Relaxed structures from a DFT study of the etch step (*N)SiCl3 + HF(g) → *NH + SiCl3F(g) (HF breaking the last Si-N back bond; once the site has reacted with 2 HCl) on β-Si3N4(0001) with 6.0 Cl and 6.0 NH per nm²

They can include metastable forms, forms that only their symmetry keeps from distorting, and reference structures, such as a clean host or a free molecule. Many lattices were held, and may come from another functional. Learned potentials proposed many of the starting structures, and made any amorphous part.

A slab (11 Cl, 1 F, 30 H, 60 N and 45 Si atoms), relaxed in r2SCAN+rVV10 with the first 60 atoms held:
147
Lattice="13.1581 0 0 -6.5791 11.3953 0 0 0 25" pbc="T T F"
H 10.907 0.976 6
H 6.859 1.361 6
H 1.971 1.461 6
H 4.328 4.775 6
H 0.28 5.159 6
H 8.55 5.26 6
H -2.251 8.573 6
H 6.859 8.958 6
H 1.971 9.058 6
H 4.546 1.866 6.36
H -0.657 2.727 6.36
H 9.269 3.005 6.359
H -2.033 5.664 6.36
H 5.922 6.525 6.36
H 2.689 6.803 6.359
H 4.546 9.463 6.36
H -0.657 10.323 6.36
H -3.89 10.602 6.359
N 8.772 0 7.197
Si 10.487 0.212 7.197
Si 7.731 1.379 7.197
Si 1.52 2.207 7.197
N -0.203 2.392 7.197
N 4.609 2.426 7.197
N 8.752 2.779 7.197
N 2.193 3.798 7.197
Si 3.908 4.011 7.197
Si 1.152 5.177 7.197
Si 8.099 6.006 7.197
N -1.97 6.225 7.197
N 6.376 6.191 7.197
N 2.173 6.577 7.197
N -4.386 7.597 7.197
Si -2.672 7.809 7.197
Si 7.731 8.975 7.197
Si 1.52 9.804 7.197
N -0.203 9.989 7.197
N 4.609 10.023 7.197
N -4.406 10.375 7.197
N 4.386 0 8.649
N 10.985 1.02 8.649
N 1.97 1.372 8.649
N 6.783 1.406 8.649
Si 5.059 1.591 8.649
Si -1.152 2.42 8.649
Si 9.251 3.586 8.649
N -2.193 3.799 8.649
N 4.406 4.818 8.649
N 0.203 5.205 8.649
N 8.549 5.171 8.649
Si -1.52 5.389 8.649
Si 5.427 6.218 8.649
Si 2.672 7.384 8.649
N 4.386 7.597 8.649
N -2.173 8.617 8.649
N 1.97 8.969 8.649
N 6.782 9.003 8.649
Si 5.059 9.188 8.649
Si -1.152 10.017 8.649
Si -3.908 11.183 8.649
N 8.77 0.01 10.115
Si 10.49 0.212 10.098
Si 7.73 1.395 10.102
Si 1.5 2.213 10.086
N -0.22 2.415 10.088
N 4.633 2.428 10.093
N 8.759 2.794 10.1
Si 3.919 4.002 10.127
Si 1.159 5.186 10.127
Si 8.086 5.999 10.097
N -1.921 6.223 10.102
N 6.356 6.168 10.092
N 2.177 6.59 10.095
N 8.776 7.582 10.111
Si -2.661 7.798 10.1
Si 7.743 8.972 10.093
Si 1.515 9.814 10.094
N -0.209 9.989 10.093
N 4.614 10.021 10.09
N -4.378 10.352 10.084
N 2.199 3.801 10.192
N 1.998 1.313 11.415
N 10.99 1.026 11.548
N 8.549 5.176 11.547
Si 5.416 6.226 11.55
Si 2.681 7.411 11.537
N -2.175 8.626 11.546
N 1.979 8.984 11.547
N 6.796 9.017 11.545
Si 5.081 9.198 11.546
Si -3.894 11.166 11.538
N 6.775 1.424 11.559
Si 5.051 1.582 11.551
Si -1.149 2.428 11.558
Si 9.26 3.603 11.557
N -2.181 3.812 11.64
N 4.391 4.807 11.619
N 0.257 5.189 11.629
Si -1.485 5.388 11.567
N 4.393 7.611 11.62
Si -1.145 10.01 11.555
N -2.178 11.384 11.646
H 2.197 1.9 12.209
N 4.412 2.43 12.892
N -0.151 2.494 12.938
N 8.748 2.723 12.921
N -2.094 6.269 12.88
N 6.478 6.328 12.859
N 2.236 6.505 12.901
N -0.131 9.991 12.921
N 4.571 10.077 12.91
N -4.431 10.35 12.934
Si 10.465 0.225 12.988
Si 7.737 1.369 12.993
Si 8.138 6.062 12.966
Si -2.693 7.842 12.989
Si 7.739 8.988 12.995
Si 1.545 9.824 12.992
N 8.771 0.009 13.063
Si 3.988 4.043 13.132
Si 1.174 5.211 13.121
N -4.38 7.638 13.072
H 0.306 1.625 13.19
H 4.254 1.824 13.692
H -2.207 5.711 13.717
H 2.782 6.735 13.726
H 6.059 6.734 13.687
H -0.647 2.816 13.762
H 9.206 2.983 13.786
H 4.563 9.547 13.774
H -0.589 10.283 13.777
H -4.054 10.703 13.804
N 2.327 4.024 13.876
H 2.01 2.294 13.978
F 2.049 1.358 14.211
Cl 5.04 4.829 14.715
Cl -0.041 5.626 14.719
Cl 10.989 1.066 14.797
Cl 6.682 1.396 14.757
Cl 8.615 5.166 14.771
Cl -2.154 8.691 14.79
Cl 2.062 8.927 14.777
Cl 6.717 8.992 14.796
Si 2.268 3.86 15.658
Cl 0.54 2.978 16.305
Cl 3.661 2.537 16.37
Cl 2.533 5.588 16.702

A slab (11 Cl, 1 F, 30 H, 60 N and 45 Si atoms), relaxed in r2SCAN+rVV10 with the first 60 atoms held:
147
Lattice="13.1581 0 0 -6.5791 11.3953 0 0 0 25" pbc="T T F"
H 10.907 0.976 6
H 6.859 1.361 6
H 1.971 1.461 6
H 4.328 4.775 6
H 0.28 5.159 6
H 8.55 5.26 6
H -2.251 8.573 6
H 6.859 8.958 6
H 1.971 9.058 6
H 4.546 1.866 6.36
H -0.657 2.727 6.36
H 9.269 3.005 6.359
H -2.033 5.664 6.36
H 5.922 6.525 6.36
H 2.689 6.803 6.359
H 4.546 9.463 6.36
H -0.657 10.323 6.36
H -3.89 10.602 6.359
N 8.772 0 7.197
Si 10.487 0.212 7.197
Si 7.731 1.379 7.197
Si 1.52 2.207 7.197
N -0.203 2.392 7.197
N 4.609 2.426 7.197
N 8.752 2.779 7.197
N 2.193 3.798 7.197
Si 3.908 4.011 7.197
Si 1.152 5.177 7.197
Si 8.099 6.006 7.197
N -1.97 6.225 7.197
N 6.376 6.191 7.197
N 2.173 6.577 7.197
N -4.386 7.597 7.197
Si -2.672 7.809 7.197
Si 7.731 8.975 7.197
Si 1.52 9.804 7.197
N -0.203 9.989 7.197
N 4.609 10.023 7.197
N -4.406 10.375 7.197
N 4.386 0 8.649
N 10.985 1.02 8.649
N 1.97 1.372 8.649
N 6.783 1.406 8.649
Si 5.059 1.591 8.649
Si -1.152 2.42 8.649
Si 9.251 3.586 8.649
N -2.193 3.799 8.649
N 4.406 4.818 8.649
N 0.203 5.205 8.649
N 8.549 5.171 8.649
Si -1.52 5.389 8.649
Si 5.427 6.218 8.649
Si 2.672 7.384 8.649
N 4.386 7.597 8.649
N -2.173 8.617 8.649
N 1.97 8.969 8.649
N 6.782 9.003 8.649
Si 5.059 9.188 8.649
Si -1.152 10.017 8.649
Si -3.908 11.183 8.649
N 8.774 0.003 10.102
Si 10.491 0.205 10.096
Si 7.738 1.387 10.097
Si 1.504 2.217 10.088
N -0.221 2.4 10.094
N 4.635 2.422 10.098
N 8.757 2.794 10.102
N 2.197 3.803 10.13
Si 3.914 4 10.109
Si 1.159 5.182 10.104
Si 8.092 6.004 10.098
N -1.955 6.218 10.099
N 6.364 6.184 10.097
N 2.177 6.59 10.096
N 8.772 7.591 10.106
Si -2.67 7.8 10.097
Si 7.739 8.978 10.097
Si 1.517 9.809 10.095
N -0.21 9.981 10.095
N 4.62 10.014 10.096
N -4.39 10.368 10.095
N 2.023 1.344 11.441
N 10.975 1.021 11.546
N -2.188 8.622 11.549
N 1.993 8.986 11.544
Si -3.895 11.184 11.549
N 6.789 1.389 11.551
Si 5.07 1.571 11.551
Si -1.151 2.415 11.565
Si 9.258 3.601 11.561
N 4.401 4.812 11.575
N 0.216 5.188 11.563
N 8.569 5.187 11.553
Si -1.5 5.389 11.56
Si 5.422 6.211 11.558
Si 2.671 7.399 11.552
N 4.39 7.596 11.644
N 6.795 9.005 11.556
Si 5.075 9.185 11.554
Si -1.145 9.998 11.558
N -2.183 3.804 11.658
N -2.176 11.374 11.659
H 2.211 1.978 12.212
N 4.555 2.438 12.923
N 8.728 2.726 12.925
N 6.452 6.222 12.91
N -2.005 6.282 12.922
N 2.138 6.537 12.916
N -0.13 9.967 12.925
N 4.584 10.077 12.92
Si 10.464 0.218 12.985
Si 7.74 1.357 12.988
N -0.165 2.401 12.955
Si 3.943 4.007 13.034
Si 1.16 5.158 13.012
Si 8.127 6.043 12.984
Si -2.685 7.821 12.99
Si 7.742 8.981 12.999
Si 1.548 9.814 12.99
N -4.463 10.384 12.959
N 8.773 0 13.057
H 0.323 1.531 13.138
N -4.378 7.624 13.063
N 2.26 3.885 13.232
H 4.533 1.884 13.77
H -0.648 2.691 13.796
H 9.176 2.996 13.793
H 1.925 3.105 13.778
H -2.007 5.75 13.784
H 6.001 6.507 13.771
H 2.663 6.739 13.76
H 4.561 9.542 13.78
H -0.585 10.249 13.784
H -3.926 10.589 13.795
Cl 10.957 1.052 14.819
Cl 6.725 1.35 14.793
Cl 4.609 4.828 14.825
Cl 0.094 5.164 14.796
Cl 8.633 5.168 14.79
Cl -2.192 8.714 14.794
Cl 2.072 8.946 14.792
Cl 6.717 8.938 14.799
F 2.358 1.347 15.053
Si 2.316 1.3 16.646
Cl 0.645 0.334 17.184
Cl 3.966 0.311 17.23
Cl 2.312 3.192 17.307

A slab (11 Cl, 1 F, 30 H, 60 N and 45 Si atoms), relaxed in r2SCAN+rVV10 with the first 60 atoms held:
147
Lattice="13.1581 0 0 -6.5791 11.3953 0 0 0 25" pbc="T T F"
H 10.907 0.976 6
H 6.859 1.361 6
H 1.971 1.461 6
H 4.328 4.775 6
H 0.28 5.159 6
H 8.55 5.26 6
H -2.251 8.573 6
H 6.859 8.958 6
H 1.971 9.058 6
H 4.546 1.866 6.36
H -0.657 2.727 6.36
H 9.269 3.005 6.359
H -2.033 5.664 6.36
H 5.922 6.525 6.36
H 2.689 6.803 6.359
H 4.546 9.463 6.36
H -0.657 10.323 6.36
H -3.89 10.602 6.359
N 8.772 0 7.197
Si 10.487 0.212 7.197
Si 7.731 1.379 7.197
Si 1.52 2.207 7.197
N -0.203 2.392 7.197
N 4.609 2.426 7.197
N 8.752 2.779 7.197
N 2.193 3.798 7.197
Si 3.908 4.011 7.197
Si 1.152 5.177 7.197
Si 8.099 6.006 7.197
N -1.97 6.225 7.197
N 6.376 6.191 7.197
N 2.173 6.577 7.197
N -4.386 7.597 7.197
Si -2.672 7.809 7.197
Si 7.731 8.975 7.197
Si 1.52 9.804 7.197
N -0.203 9.989 7.197
N 4.609 10.023 7.197
N -4.406 10.375 7.197
N 4.386 0 8.649
N 10.985 1.02 8.649
N 1.97 1.372 8.649
N 6.783 1.406 8.649
Si 5.059 1.591 8.649
Si -1.152 2.42 8.649
Si 9.251 3.586 8.649
N -2.193 3.799 8.649
N 4.406 4.818 8.649
N 0.203 5.205 8.649
N 8.549 5.171 8.649
Si -1.52 5.389 8.649
Si 5.427 6.218 8.649
Si 2.672 7.384 8.649
N 4.386 7.597 8.649
N -2.173 8.617 8.649
N 1.97 8.969 8.649
N 6.782 9.003 8.649
Si 5.059 9.188 8.649
Si -1.152 10.017 8.649
Si -3.908 11.183 8.649
N 8.772 0.009 10.1
Si 10.491 0.207 10.096
Si 7.737 1.394 10.095
Si 1.499 2.214 10.093
N -0.222 2.411 10.089
N 4.629 2.427 10.08
N 8.758 2.799 10.103
Si 3.917 4.001 10.121
Si 1.159 5.189 10.127
Si 8.083 6 10.1
N -1.926 6.218 10.107
N 6.354 6.168 10.1
N 2.179 6.59 10.095
N 8.771 7.584 10.108
Si -2.667 7.792 10.097
Si 7.74 8.977 10.099
Si 1.516 9.814 10.093
N -0.208 9.98 10.088
N 4.619 10.019 10.093
N -4.389 10.363 10.088
N 2.198 3.803 10.186
N 1.989 1.33 11.445
N 10.984 1.017 11.549
N 6.775 1.41 11.541
Si 5.056 1.554 11.512
Si 2.683 7.419 11.537
N -2.186 8.614 11.546
N 1.977 8.987 11.544
Si -1.153 9.993 11.541
Si -3.896 11.181 11.537
Si -1.155 2.419 11.557
Si 9.252 3.609 11.566
N -2.185 3.809 11.649
N 4.396 4.797 11.619
N 0.26 5.195 11.63
N 8.539 5.187 11.562
Si -1.481 5.385 11.575
Si 5.413 6.222 11.562
N 4.397 7.61 11.609
N 6.803 9.035 11.562
Si 5.082 9.197 11.553
N -2.182 11.365 11.612
H 2.166 1.927 12.246
N 4.406 2.373 12.837
N -0.155 2.484 12.932
N 8.72 2.728 12.922
N -2.066 6.267 12.903
N 6.444 6.305 12.906
N 2.235 6.538 12.909
N -0.152 9.989 12.906
N 4.562 10.062 12.922
N 8.759 0.002 13.031
Si 10.45 0.209 12.982
Si 7.728 1.359 12.979
Si 8.115 6.074 12.983
Si -2.694 7.828 12.99
Si 7.749 9.02 13.014
Si 1.522 9.822 12.99
N -4.432 10.402 12.96
Si 3.978 3.974 13.088
Si 1.199 5.225 13.11
N -4.387 7.649 13.07
H 0.352 1.638 13.165
H 4.307 1.785 13.658
H -2.147 5.717 13.749
H 2.783 6.784 13.732
H 6.021 6.763 13.707
H -0.658 2.776 13.76
H 9.172 2.984 13.792
N 2.336 4.009 13.761
H 4.524 9.516 13.777
H -0.611 10.248 13.77
H -3.909 10.621 13.802
Cl 6.681 1.344 14.748
Cl 5.162 4.465 14.744
Cl 10.921 1.058 14.796
Cl 8.632 5.183 14.781
Cl 0.04 5.583 14.774
Cl -2.17 8.698 14.792
Cl 1.961 8.977 14.801
Cl 6.758 9.043 14.816
F 4.263 7.191 15.132
H 4.486 6.287 15.295
Si 2.147 3.407 15.388
Cl 3.349 1.761 15.731
Cl 0.368 2.623 15.996
Cl 2.621 4.78 16.821

A slab (11 Cl, 1 F, 30 H, 60 N and 45 Si atoms), relaxed in r2SCAN+rVV10 with the first 60 atoms held:
147
Lattice="13.1581 0 0 -6.5791 11.3953 0 0 0 25" pbc="T T F"
H 10.907 0.976 6
H 6.859 1.361 6
H 1.971 1.461 6
H 4.328 4.775 6
H 0.28 5.159 6
H 8.55 5.26 6
H -2.251 8.573 6
H 6.859 8.958 6
H 1.971 9.058 6
H 4.546 1.866 6.36
H -0.657 2.727 6.36
H 9.269 3.005 6.359
H -2.033 5.664 6.36
H 5.922 6.525 6.36
H 2.689 6.803 6.359
H 4.546 9.463 6.36
H -0.657 10.323 6.36
H -3.89 10.602 6.359
N 8.772 0 7.197
Si 10.487 0.212 7.197
Si 7.731 1.379 7.197
Si 1.52 2.207 7.197
N -0.203 2.392 7.197
N 4.609 2.426 7.197
N 8.752 2.779 7.197
N 2.193 3.798 7.197
Si 3.908 4.011 7.197
Si 1.152 5.177 7.197
Si 8.099 6.006 7.197
N -1.97 6.225 7.197
N 6.376 6.191 7.197
N 2.173 6.577 7.197
N -4.386 7.597 7.197
Si -2.672 7.809 7.197
Si 7.731 8.975 7.197
Si 1.52 9.804 7.197
N -0.203 9.989 7.197
N 4.609 10.023 7.197
N -4.406 10.375 7.197
N 4.386 0 8.649
N 10.985 1.02 8.649
N 1.97 1.372 8.649
N 6.783 1.406 8.649
Si 5.059 1.591 8.649
Si -1.152 2.42 8.649
Si 9.251 3.586 8.649
N -2.193 3.799 8.649
N 4.406 4.818 8.649
N 0.203 5.205 8.649
N 8.549 5.171 8.649
Si -1.52 5.389 8.649
Si 5.427 6.218 8.649
Si 2.672 7.384 8.649
N 4.386 7.597 8.649
N -2.173 8.617 8.649
N 1.97 8.969 8.649
N 6.782 9.003 8.649
Si 5.059 9.188 8.649
Si -1.152 10.017 8.649
Si -3.908 11.183 8.649
N 8.77 0.005 10.103
Si 10.488 0.208 10.093
Si 7.735 1.392 10.097
Si 1.501 2.213 10.095
N -0.22 2.405 10.087
N 4.63 2.425 10.085
N 8.758 2.795 10.099
Si 3.917 4.001 10.122
Si 1.158 5.186 10.124
Si 8.086 6.003 10.097
N -1.927 6.222 10.103
N 6.356 6.172 10.096
N 2.177 6.59 10.094
N 8.772 7.588 10.108
Si -2.665 7.797 10.099
Si 7.742 8.979 10.098
Si 1.514 9.812 10.091
N -0.21 9.982 10.094
N 4.615 10.018 10.093
N -4.388 10.368 10.094
N 2.197 3.802 10.183
N 10.976 1.024 11.542
N 2.001 1.337 11.452
N 6.778 1.406 11.545
Si 5.058 1.569 11.53
N 8.554 5.186 11.549
Si 2.681 7.406 11.539
N -2.182 8.619 11.549
N 1.978 8.98 11.543
Si -1.156 2.42 11.551
Si 9.258 3.607 11.556
N -2.182 3.809 11.637
N 4.385 4.808 11.609
N 0.252 5.191 11.619
Si -1.485 5.385 11.567
Si 5.415 6.218 11.555
N 4.394 7.608 11.625
N 6.799 9.031 11.557
Si 5.08 9.197 11.551
Si -1.15 9.998 11.554
Si -3.898 11.182 11.551
N -2.18 11.373 11.641
H 2.179 1.94 12.25
N 4.446 2.414 12.862
N -0.165 2.485 12.928
N 8.738 2.725 12.913
N -2.073 6.264 12.894
N 6.466 6.299 12.879
N 2.219 6.513 12.905
N -0.141 9.976 12.927
N 4.566 10.078 12.913
N 8.758 0.004 13.043
Si 10.451 0.223 12.979
Si 7.729 1.371 12.985
Si 8.132 6.066 12.973
Si -2.689 7.829 12.994
Si 7.742 9.002 13.008
Si 1.534 9.827 12.974
N -4.452 10.398 12.971
Si 3.972 4.009 13.1
Si 1.18 5.191 13.103
N -4.382 7.646 13.067
H 0.366 1.655 13.16
H 4.345 1.83 13.686
N 2.307 3.979 13.741
H -2.146 5.716 13.741
H 2.797 6.7 13.718
H 6.035 6.659 13.722
H -0.662 2.777 13.759
H 9.167 3.005 13.787
H 4.601 9.566 13.786
H -0.594 10.284 13.78
H -3.918 10.601 13.81
Cl 4.993 4.723 14.744
Cl 10.918 1.054 14.799
Cl 6.702 1.389 14.754
Cl 8.621 5.173 14.773
Cl 0.005 5.539 14.76
Cl -2.165 8.691 14.788
Cl 2.065 8.929 14.783
Cl 6.712 8.974 14.804
Si 2.149 3.414 15.389
Cl 3.438 1.849 15.775
Cl 0.4 2.538 15.964
H 0.563 9.82 16.255
F -0.158 10.176 16.721
Cl 2.508 4.817 16.824

A slab (11 Cl, 1 F, 30 H, 60 N and 45 Si atoms), relaxed in r2SCAN+rVV10 with the first 60 atoms held:
147
Lattice="13.1581 0 0 -6.5791 11.3953 0 0 0 25" pbc="T T F"
H 10.907 0.976 6
H 6.859 1.361 6
H 1.971 1.461 6
H 4.328 4.775 6
H 0.28 5.159 6
H 8.55 5.26 6
H -2.251 8.573 6
H 6.859 8.958 6
H 1.971 9.058 6
H 4.546 1.866 6.36
H -0.657 2.727 6.36
H 9.269 3.005 6.359
H -2.033 5.664 6.36
H 5.922 6.525 6.36
H 2.689 6.803 6.359
H 4.546 9.463 6.36
H -0.657 10.323 6.36
H -3.89 10.602 6.359
N 8.772 0 7.197
Si 10.487 0.212 7.197
Si 7.731 1.379 7.197
Si 1.52 2.207 7.197
N -0.203 2.392 7.197
N 4.609 2.426 7.197
N 8.752 2.779 7.197
N 2.193 3.798 7.197
Si 3.908 4.011 7.197
Si 1.152 5.177 7.197
Si 8.099 6.006 7.197
N -1.97 6.225 7.197
N 6.376 6.191 7.197
N 2.173 6.577 7.197
N -4.386 7.597 7.197
Si -2.672 7.809 7.197
Si 7.731 8.975 7.197
Si 1.52 9.804 7.197
N -0.203 9.989 7.197
N 4.609 10.023 7.197
N -4.406 10.375 7.197
N 4.386 0 8.649
N 10.985 1.02 8.649
N 1.97 1.372 8.649
N 6.783 1.406 8.649
Si 5.059 1.591 8.649
Si -1.152 2.42 8.649
Si 9.251 3.586 8.649
N -2.193 3.799 8.649
N 4.406 4.818 8.649
N 0.203 5.205 8.649
N 8.549 5.171 8.649
Si -1.52 5.389 8.649
Si 5.427 6.218 8.649
Si 2.672 7.384 8.649
N 4.386 7.597 8.649
N -2.173 8.617 8.649
N 1.97 8.969 8.649
N 6.782 9.003 8.649
Si 5.059 9.188 8.649
Si -1.152 10.017 8.649
Si -3.908 11.183 8.649
N 8.772 0.005 10.104
Si 10.489 0.207 10.093
Si 7.735 1.39 10.096
Si 1.504 2.212 10.096
N -0.218 2.405 10.087
N 4.632 2.426 10.088
N 8.757 2.794 10.099
Si 3.918 4.001 10.119
Si 1.158 5.184 10.12
Si 8.088 6.004 10.095
N -1.926 6.223 10.102
N 6.358 6.173 10.092
N 2.176 6.588 10.095
N 8.774 7.589 10.107
Si -2.664 7.799 10.1
Si 7.741 8.98 10.098
Si 1.514 9.81 10.094
N -0.211 9.987 10.094
N 4.614 10.016 10.092
N -4.389 10.371 10.099
N 2.199 3.801 10.182
N 10.98 1.026 11.541
N 2.009 1.344 11.456
N 6.779 1.402 11.546
Si 5.06 1.573 11.537
N 8.56 5.185 11.545
Si 5.417 6.223 11.549
Si 2.671 7.402 11.546
N -2.184 8.628 11.547
N 1.978 8.979 11.544
Si 5.076 9.193 11.55
Si -1.154 2.422 11.55
Si 9.257 3.605 11.555
N -2.184 3.809 11.641
N 4.387 4.813 11.602
N 0.248 5.176 11.609
Si -1.488 5.386 11.565
N 4.386 7.604 11.633
N 6.793 9.017 11.55
Si -1.148 10.006 11.556
Si -3.902 11.181 11.563
N -2.183 11.379 11.652
H 2.184 1.95 12.252
N 4.476 2.432 12.88
N -0.157 2.486 12.925
N 8.732 2.725 12.914
N -2.065 6.275 12.89
N 6.475 6.294 12.865
N 2.186 6.507 12.91
N -0.137 9.979 12.923
N 4.57 10.081 12.91
N 8.764 0 13.041
Si 10.453 0.222 12.976
Si 7.735 1.361 12.981
Si 8.14 6.068 12.966
Si -2.688 7.839 12.993
Si 7.729 8.996 13.007
Si 1.54 9.816 12.989
N -4.478 10.4 12.977
H 0.368 1.65 13.15
Si 3.99 4.028 13.097
Si 1.173 5.163 13.09
N -4.379 7.649 13.067
H 4.378 1.847 13.703
N 2.327 3.977 13.742
H -2.16 5.723 13.733
H 2.748 6.712 13.73
H 6.055 6.697 13.694
H -0.662 2.769 13.755
H 9.165 3.002 13.787
H 4.561 9.552 13.774
H -0.596 10.254 13.783
H -4.028 10.647 13.855
Cl 4.956 4.833 14.738
Cl -0.047 5.392 14.742
Cl 10.93 1.066 14.796
Cl 6.719 1.374 14.766
Cl 8.628 5.174 14.768
Cl -2.162 8.691 14.792
Cl 2.064 8.934 14.779
Cl 6.656 8.906 14.774
Si 2.221 3.483 15.406
Cl 3.653 2.092 15.908
Cl 0.559 2.386 15.949
F -4.474 10.873 15.988
H 1.696 0.303 16.12
Cl 2.396 4.94 16.818
